DFT results

At the optB86b-vdW level, a 4-layer stack of GaS in AbbA CaaC AbbA BccB stacking (sites lettered from the bottom, anions in capitals) (remark: not checked against measurements) shows a lattice constant (fixed at the lone layer's) of 3.592 Å, an electrostatic potential step (vacuum above minus below) of -16.0 mV and an out-of-plane 2D polarization (positive upward) of -0.142 pC/m. At the r2SCAN+rVV10 level, a bilayer of HfSSe (Se-Hf-S from the bottom) on HfSe2 sliding from AbC AcB to AbC BaC stacking (sites lettered from the bottom, anions in capitals, strained to a common lattice) (remark: not checked against measurements) shows a lattice constant of 3.716 Å, a biaxial strain of the HfSe2 layer of -0.85 %, a biaxial strain of the HfSSe (Se-Hf-S from the bottom) layer of 0.81 %, a magnitude of the electrostatic potential step across a lone HfSSe layer on this lattice of 0.069 V, a change in the electrostatic potential step (vacuum above minus below) of -127.0 mV and a switchable 2D polarization (half the magnitude of the change in the vertical dipole per area) of 0.562 pC/m. According to LDA, a bilayer of PtSSe (S-Pt-Se from the bottom) on PtSSe (Se-Pt-S from the bottom) sliding from AcB CbA to AcB AcB stacking (stacking written from the bottom layer up, anion sites capitalized) (remark: not checked against measurements) has a lattice constant (fixed at the lone layer's) of 3.596 Å, a sliding barrier (out of AcB AcB stacking) of 156.39 meV per unit cell, a sliding barrier per area (out of AcB AcB stacking) of 13.963 meV/Å², a sliding barrier (out of AcB CbA stacking) of 3.01 meV per unit cell and a peak interlayer shear stress (out of AcB AcB stacking) of 3044 MPa. At the LDA level, a bilayer of BiTeBr (Br-Bi-Te from the bottom) on BiTeBr (Te-Bi-Br from the bottom) sliding from AbC AcB to AbC BaC stacking (stacking written from the bottom layer up, anion sites capitalized) (remark: not checked against measurements) shows a lattice constant (fixed at the lone layer's) of 4.211 Å, a change in the electrostatic potential step (vacuum above minus below) of 29.8 mV, a switchable 2D polarization (half the magnitude of the change in the vertical dipole per area) of 0.132 pC/m, a sliding barrier of 19.29 meV per unit cell, a sliding barrier per area of 1.256 meV/Å² and a peak interlayer shear stress of 271 MPa. At the r2SCAN+rVV10 level, a 0°-aligned MgBr2-on-ZrSe2 heterobilayer shifting laterally from AbC AbC to AbC BcA registry (stacking listed bottom to top, anions in uppercase, layers strained to a common in-plane lattice constant) (remark: not checked against measurements) shows a lattice constant of 3.802 Å, a biaxial strain of the ZrSe2 layer of 0.28 %, a biaxial strain of the MgBr2 layer of -0.48 %, a change in the electrostatic potential step (vacuum above minus below) of -50.0 mV, a switchable 2D polarization (half the magnitude of the change in the vertical dipole per area) of 0.222 pC/m and an interlayer binding energy (in AbC AbC stacking) of 13.59 meV/Å². According to PBEsol, a CuInP2S6-type monolayer of CuSbP2Se6 (relaxed from a polar start, dipole pointing up) (remark: not checked against measurements; another form is lower than the polar one) has a lattice constant of 6.449 Å, a thickness between its outer atomic planes of 3.49 Å, an out-of-plane 2D polarization (positive upward) of 3.13 pC/m and an electrostatic potential step (vacuum above minus below) of 0.354 V.